DFT results

Q: What does r2SCAN+rVV10 give for tetragonal Nb3Si2(100) deposited on cubic TaN(100)?
A: The work of separation is 3.20 J/m², the shortest distance across is 2.16 Å and the contact potential is 0.266 eV.

Task: estimate the r2SCAN+rVV10 result for the YOBr/ZrNBr vdW heterojunction.
Answer: binding energy 11.8 meV/Å², spacing 3.52 Å and interface dipole 0.0284 eV

Q: What does r2SCAN+rVV10 give for Im-3m Ta(110) on R-3m Ba3V2O8(01-12) (remark: this method failed a lab check: work of separation)?
A: The work of separation is 1.35 J/m².

Q: What does r2SCAN+rVV10 with HSE06 band edges give for Pmc21 ScAlN2(110) [wurtzite (10-10)] on Pn-3m SiC2N4(110)?
A: The valence offset (film less substrate) is 0.941 eV and the conduction offset (film less substrate) is -0.412 eV.